Compound & System & Functional & Remark & Result \\
\hline
GaN (wurtzite), Li content 8.33% and Ta content 8.33% of cation sites & 0 GPa, one Ga40Li4Ta4N48 quasirandom supercell, lowest of the unconstrained ferroelectric switching paths found, 48 formula units & r2SCAN+rVV10 & not checked against measurements & energy barrier for polarization reversal 83.2 meV per formula unit \\
polar orthorhombic (Pca21) Hf0.5Zr0.5O2 with Sr on 3.12% of the cation sites and compensating vacancies on 1.56% of the O sites & (111) film at -1% biaxial strain, one quasi-random Zr16Hf15SrO63 cell, uniform polarization reversal with oxygen crossing the cation planes, through Pbcm & HSE06 on r2SCAN+rVV10 geometries & not checked against measurements & energy barrier for polarization reversal 168.3 meV per formula unit \\
polar orthorhombic (Pca21) HfO2 with Sr on 6.25% of the cation sites and compensating vacancies on 3.12% of the O sites & (001) film at 0% biaxial strain, one quasi-random Hf30Sr2O62 cell, uniform polarization reversal with oxygen crossing the cation planes, through Pbcm & r2SCAN+rVV10 & not checked against measurements & energy barrier for polarization reversal 145.5 meV per formula unit; ΔE(reversed − initial), same dopant site occupancy 0.0 meV per formula unit; half of the polarisation reversal 2P_s along the c-axis 63.2 μC/cm2 \\
lutetium-doped ZrO2 in the polar Pca2_1 phase, Lu on 6.25% of cation sites with compensating V_O on 1.56% of O sites & (001) film, +2% biaxial strain, one Zr30Lu2O63 SQS, lowest-barrier unconstrained switching path found, 32 f.u. & DFT (PBEsol) & not checked against measurements; the path passes a structure below both polar states & energy barrier for polarization reversal 10.9 meV per formula unit \\
lanthanum-doped ZrO2 in the polar Pca2_1 phase, La on 6.25% of cation sites with compensating V_O on 1.56% of O sites & (001)-oriented film at +1% epitaxial strain, biaxial, one Zr30La2O63 special quasirandom structure, uniform switching through the t-phase & r2SCAN meta-GGA & not checked against measurements; the tetragonal structure is distorted & energy barrier for polarization reversal 39.1 meV per formula unit; ΔE(reversed − initial), same dopant site occupancy 35.2 meV per formula unit; half of the polarisation reversal 2P_s along the c-axis 39.6 μC/cm2 \\
polar orthorhombic (Pca21) ZrO2 with La on 6.25% of the cation sites and Mo on 3.12% of the cation sites & stress-free, one quasi-random Zr29La2MoO64 cell, uniform polarization reversal with the polar and spacer layers swapping roles & DFT-LDA & not checked against measurements & energy barrier for polarization reversal 25.7 meV per formula unit; ΔE(reversed − initial), same dopant site occupancy 3.1 meV per formula unit; half of the polarisation reversal 2P_s along the c-axis 54.2 μC/cm2 \\
lanthanum-doped Hf0.25Zr0.75O2 in the polar Pca2_1 phase, La on 6.25% of cation sites with compensating V_O on 1.56% of O sites & 0 GPa, one Zr23Hf7La2O63 quasirandom supercell, lowest of the unconstrained ferroelectric switching paths found, 32 formula units & HSE06 on r2SCAN+rVV10 geometries & not checked against measurements & energy barrier for polarization reversal 31.1 meV per formula unit \\
polar orthorhombic (Pca21) ZrO2 with Al on 3.12% of the cation sites and Cl on 1.56% of the anion sites & stress-free, one quasi-random Zr31AlO63Cl cell, uniform polarization reversal with oxygen crossing the cation planes, through Pbcm & DFT-LDA & not checked against measurements & energy barrier for polarization reversal 123.2 meV per formula unit; ΔE(reversed − initial), same dopant site occupancy 0.2 meV per formula unit; half of the polarisation reversal 2P_s along the c-axis 68.6 μC/cm2 \\
AlN (wurtzite), Zn content 16.7% and Ge content 16.7% of cation sites & σ = 0, Al32Zn8Ge8N48 SQS (one configuration), homogeneous P reversal, wurtzite → h-BN-like → inverted wurtzite & r2SCAN+rVV10 & not checked against measurements & energy barrier for polarization reversal 334.7 meV per formula unit; ΔE(reversed − initial), same dopant site occupancy -3.2 meV per formula unit; half of the polarisation reversal 2P_s along the c-axis 136.1 μC/cm2 \\
polar orthorhombic (Pca21) Hf0.5Zr0.5O2 with Sc on 12.5% of the cation sites and compensating vacancies on 3.12% of the O sites & (111) film at 0% biaxial strain, one quasi-random Hf14Zr14Sc4O62 cell, uniform polarization reversal through the tetragonal structure & r2SCAN+rVV10 & not checked against measurements & energy barrier for polarization reversal 26.4 meV per formula unit; ΔE(reversed − initial), same dopant site occupancy 7.3 meV per formula unit; half of the polarisation reversal 2P_s along the c-axis 41.6 μC/cm2; Ps (⊥ film plane) 24.2 μC/cm2 \\
Mg- and W-codoped o-HfO2 (Pca2₁), Mg at 6.25% and W at 6.25% of the cation sublattice & σ = 0, Hf28Mg2W2O64 SQS (one configuration), homogeneous P reversal through Pbcm, O anions traversing the metal planes & DFT (PBEsol) & not checked against measurements & energy barrier for polarization reversal 151.7 meV per formula unit; ΔE(reversed − initial), same dopant site occupancy 2.0 meV per formula unit; half of the polarisation reversal 2P_s along the c-axis 69.2 μC/cm2 \\
magnesium-doped Hf0.5Zr0.5O2 in the polar Pca2_1 phase, Mg on 6.25% of cation sites with compensating V_O on 3.12% of O sites & (001) film, 0% biaxial strain, one Hf15Zr15Mg2O62 SQS, lowest-barrier unconstrained switching path found, 32 f.u. & r2SCAN meta-GGA & not checked against measurements & energy barrier for polarization reversal 28.8 meV per formula unit \\